Task: estimate the r2SCAN+rVV10 result for Mn2OsO3(OH)3 (P6_3cm, #185) (remark: the magnetic order is undecided).
Answer: net spin moment 0.58 μB per atom

Q: What does DFT (r2SCAN) give for Lu2NiAs2 (P6_3/mmc, #194)?
A: The E_form is -1.32 eV per atom.

Task: estimate the r2SCAN+rVV10 result for CsNiWBr6 (F-43m).
Answer: V/N 30.7 A^3/atom

Q: What does hybrid DFT (HSE06) give for CsCuWSe4 (I-4, #82)?
A: The calculated VBM–CBM gap is 2.10 eV.

Task: estimate the r2SCAN+U result for FeScIrO6 (P3, #143).
Answer: density 6.51 g/cc and decomposition energy ΔE_d (compound minus competing phases) 75 meV atom⁻¹

Task: estimate the DFT (r2SCAN) result for Ta3ReS6 (P6_322, #182).
Answer: modulus of rigidity (G) 94.2 GPa and elastic modulus (E) 229 GPa

Q: What does DFT (r2SCAN) give for Cs2FeVO5 (P2_1, #4)?
A: The E_form is -2.24 eV per atom.

Task: estimate the r2SCAN linear response, Monte Carlo result for Rb7Pd6PtF21 (R-3, #148).
Answer: Néel temperature from linear-response theory 777 K

Task: estimate the DFT (r2SCAN) result for LuCu3ZnS4 (Cc).
Answer: density 5.76 g/cc and E_coh 4.16 eV per atom

Task: estimate the DFT-PBE result for Sr2InTaO6 (I4/m, #87).
Answer: E_form -2.66 eV per atom

Q: What does rev-vdW-DF2 give for NaY2TeBr5 (Pm, #6)?
A: The net spin moment is 0.00 μB per atom.

Task: estimate the PBE against the same mixture result for Cs2SrF4 (I4/mmm, #139) (compare: mixture).
Answer: PBE decomposition energy E_d (compound minus competing-phase mixture) 4 meV atom⁻¹

Task: estimate the DFT (r2SCAN) result for V6MoGe6 (P6/mmm, #191).
Answer: V/N 14.7 A^3/atom

Task: estimate the DFT-PBE result for PrPt (Pnma).
Answer: V/N 25.0 A^3/atom

Task: estimate the r2SCAN+U result for Fr4MnO4F (P2_1/m, #11).
Answer: largest atom-resolved magnetic moment 1.54 μB, magnetization 0.00 T and lowest energy among non-FM spin configurations, referenced to FM -1 meV per magnetic atom

Q: What does r2SCAN+U give for MnHfO2F2 (I4_1md, #109)?
A: The calculated minimum vertical gap between the valence and conduction bands is 4.09 eV.